DFT results

| formula | case | theory | remark | adsorption energy of the intact molecule, negative when bound [eV] |
|---|---|---|---|---|
| amorphous HfO2 surface bearing 6.7 OH groups per nm² | HfCl4 adsorbed on a full inhibitor layer of CF3COOH (bound by CF3COOH + OH* → C2O2F3* + H2O; 4.2 per nm²), less one molecule per cell,, supercell area of 1.19 nm² | r²SCAN+rVV10 | not checked against measurements; one patch of a glass that a learned potential made | -0.81 |
| amorphous SiO2 surface bearing 4.1 OH groups per nm² | tricarbonyl(trimethylenemethane)ruthenium adsorbed on a full inhibitor layer of butylphosphonic acid (bound by BuPO3H2 + OH* → PC4H10O3* + H2O; 3.4 per nm²), less one molecule per cell,, supercell area of 1.45 nm² | r²SCAN+rVV10 | not checked against measurements; one patch of a glass that a learned potential made; the slab has a lower form | -0.70 |
| amorphous Al2O3 with 7.2 OH per nm² | MoF6 adsorbed on a full inhibitor layer of acetic acid (bound by AcOH + OH* → C2H3O2* + H2O; 5.4 per nm²), 1.11 nm² cell | rev-vdW-DF2//r²SCAN+rVV10 | not checked against measurements; one patch of a glass that a learned potential made; the reference layer relaxed to a lower form; the slab has a lower form | -0.25 |
| TiN(100) (clean surface) | HfCl4 adsorbed on a full inhibitor layer of 3-hexyne (bound by hexyne → C6H9* + ½ H2; 2.8 per nm²), supercell area of 1.78 nm² | r²SCAN+rVV10 | not checked against measurements; its electronic state is in doubt | -0.45 |
| amorphous Ta2O5 surface bearing 4.7 OH groups per nm² | H2 adsorbed on a full inhibitor layer of aniline (bound by aniline + OH* → C6H6N* + H2O; 3.9 per nm²), supercell area of 1.27 nm² | ωB97M-V//r²SCAN+rVV10 | r2SCAN+rVV10 missed its lab check on layers' densities and losses; one patch of a glass that a learned potential made; the slab has a lower form | -0.13 |
| bare TiSi2 (C54) (001) | MoO2Cl2 adsorbed on a full inhibitor layer of acetic acid (bound by AcOH → C2H3O2* + H*; 3.2 per nm²), supercell area of 1.57 nm² | rev-vdW-DF2//r²SCAN+rVV10 | not checked against measurements; the slab has a lower form | -1.85 |
| clean (110) surface of tungsten | HfCl4 adsorbed on a full inhibitor layer of benzenethiol (bound by PhSH → C6H5* + S* + ½ H2; 2.0 per nm²), less one molecule per cell,, supercell area of 1.48 nm² | r²SCAN+rVV10 | not checked against measurements | -2.65 |
| bare Mo(110) | MoCl5 adsorbed on a full inhibitor layer of ethanethiol (bound by EtSH → C2H5S* + ½ H2; 5.9 per nm²), 1.54 nm² cell | rev-vdW-DF2//r²SCAN+rVV10 | not checked against measurements; the adsorbed precursor is ionized, so this holds only at about one per cell | -2.09 |
| clean (0001) surface of ruthenium | methoxo(methyl)bis(methylcyclopentadienyl)hafnium adsorbed on a full inhibitor layer of ethanol (bound by EtOH → C2H5O* + ½ H2; 5.7 per nm²), less one molecule per cell,, supercell area of 1.57 nm² | optB88-vdW//r²SCAN+rVV10 | not checked against measurements | -0.85 |
| a-Si3N4 with 4.3 NH2/nm² and 4.3 NH/nm² | Mo(CO)6 adsorbed on a full inhibitor layer of HCOOH (bound by HCOOH + NH2* → CHO2* + NH3; 4.3 per nm²), less one molecule per cell,, supercell area of 1.16 nm² | optB88-vdW//r²SCAN+rVV10 | not checked against measurements; one patch of a glass that a learned potential made; the slab has a lower form | -0.77 |
| hydroxylated monoclinic ZrO2(-111), with 4.5 bridging OH per nm² | pyridine adsorbed, 1.33 nm² cell | optB88-vdW//r²SCAN+rVV10 | not checked against measurements; includes a rearrangement of the surface | -1.25 |
| OH-covered Cu2O(100) (5.6 bridging OH per nm²), a model for native Cu oxide | HfCl4 adsorbed on a full inhibitor layer of ethanol (bound by EtOH + OH* → C2H5O* + H2O; 5.6 per nm²), less one molecule per cell,, supercell area of 1.43 nm² | r²SCAN+rVV10 | not checked against measurements | -1.01 |